DFT results

[r²SCAN on r²SCAN+rVV10 geometries] adsorbate-free Ta(110), surface Ta atom (bonded to H and 10 Ta, and to C and Al of the adsorbate; level with the adsorbate-free surface's top heavy atom) beside reacted AlMe2(OiPr) (split into C5H12AlO (on Ta) and H (on Ta)), adsorbed at an areal density of 0.81/nm² (remark: other products may be lower): ground-state Bader charge of Ta = 0.32 e, Bader charge on Ta in the core-hole state, including the charge of the hole = -0.53 e
[r²SCAN on r²SCAN+rVV10 geometries] bare bixbyite In2O3(111), Ta atom (in Cl4Ta; bonded to 4 Cl, and to 2 O of the surface) of reacted TaCl5 (split into Cl4Ta (on In and O) and Cl (on In)), coverage 0.56 per nm² (remark: other products may be lower): ground-state Bader charge of Ta = 2.62 e, Bader charge on Ta in the core-hole state, including the charge of the hole = 2.41 e, change in adsorbate Bader electron population from the ground state to the core-hole state (overestimates electron transfer) = 0.58
[r²SCAN on r²SCAN+rVV10 geometries] adsorbate-free cubic-phase TaN(100) with structural distortion, surface Ta atom (bonded to 5 N, and to N of the adsorbate; 0.6 Å below the adsorbate-free surface's top heavy atom; one of 2 alike) beside intact adsorbed SiH(NMe2)3, adsorbed at an areal density of 0.65/nm² (remark: the thin slab distorts; the surface is metastable, as it has a lower form): ground-state Bader charge of Ta = 1.82 e, Bader charge on Ta in the core-hole state, including the charge of the hole = 1.31 e, max–min spread in initial-state Ta 4f7/2 chemical shifts among like atoms = 0.06 eV
[DFT (r2SCAN)] monoclinic zirconia, substitutional Ge impurity at the Zr site paired with a substitutional Ta impurity at the Zr site, charge +1, atom: Ta with 7 O at 1.94 to 2.28 Å, part of the defect: ground-state Bader charge of Ta = 2.94 e
[r²SCAN on r²SCAN+rVV10 geometries] bare Rh(111), Ta atom (in Cl4Ta; bonded to 4 Cl, and to 3 Rh of the surface) of the adsorbed product of the step TaCl5 → TaCl4* + Cl*, coverage 1.01 per nm² (remark: the product may have lower forms): ground-state Bader charge of Ta = 2.03 e, Bader charge on Ta in the core-hole state, including the charge of the hole = 1.56 e, change in adsorbate Bader electron population from the ground state to the core-hole state (overestimates electron transfer) = 1.23
[r²SCAN on r²SCAN+rVV10 geometries] amorphous Ta2O5 with 4.7 OH groups/nm², surface Ta atom (bonded to 5 O, and to Cl of the adsorbate; 1.9 Å below the adsorbate-free surface's top heavy atom) beside intact adsorbed HfCl4, adsorbed at an areal density of 0.79/nm² (remark: one small patch, and a learned potential made the glass; the surface is metastable, as it has a lower form): ground-state Bader charge of Ta = 2.90 e, Bader charge on Ta in the core-hole state, including the charge of the hole = 2.77 e
[DFT (r2SCAN)] tantalum interstitial in amorphous Ta40W35Si25, inserted into the largest voids, then relaxed, average over sites (remark: a learned potential made the glass): net Bader charge on Ta in the relaxed resting position = 0.38 e, Bader volume of Ta at rest = 15.8 Å³, on-site magnetic moment of tantalum in its relaxed configuration = 0 μ_B, nearest-neighbor distance of Ta in the relaxed structure = 2.50 Å